Simulation summary

## AlB2-type ytterbium diboride
r2SCAN results
remark: the magnetic order is undecided
magnetic moment per atom: 0.0 μB per atom

## Na2Sn2O5 in Cmcm
r2SCAN results
magnetic moment per atom: 0.0 μB per atom

## Mg2SbI in P-3m1
r²SCAN+rVV10 results
formation enthalpy: -0.7 eV per atom

## Ba2Ti2SiO8 in Pna21
r2SCAN results
magnetic moment per atom: 0.0 μB per atom

## NiRhZn2 in Fm-3m
r2SCAN results
D_calc: 9.72 g/cm3
energy relative to competing phases: -8 meV atom⁻¹
cohesive energy per atom: 3.63 eV per atom
D(E_F): 0.37 per eV per atom

## RbAgTe in P213
r2SCAN results
electron effective mass: 0.24 m_e

## MgZr3Fe8 in R3m
r2SCAN results
magnetic moment per atom: 1.2 μB per atom

## CuInHfS3 in Cmcm
PBE results
formation enthalpy: -1.0 eV per atom

## Mg2Zr2Se3S2 in P-3m1
PBE results
maximum local magnetic moment: 0.16 μB
spontaneous magnetization: 0.00 T
modulus of the electron spin polarization P(E_F): 0.0 %
energy advantage of parallel spin alignment over the best alternative arrangement: -1 meV per magnetic atom

## lucabindiite (KAs4O6Cl)
rev-vdW-DF2 results
theoretical energy gap: 3.3 eV

## strontium diazide (Sr(N3)2) in Fddd
r2SCAN results
electronic contribution to the dielectric constant: 2.84
frequency of the lowest-lying optical mode: 56 1/cm
maximum zone-center phonon frequency with LO-TO splitting: 2247 1/cm
dielectric factor 1/ε∞ − 1/ε0 in the Fröhlich coupling: 0.189

## Na3AlP2 in Ibam, temperature: 300
r2SCAN results
four-phonon (4ph) share of scattering among the phonons responsible for heat transport at 300 K from the Peierls–Boltzmann equation in r2SCAN: 19 %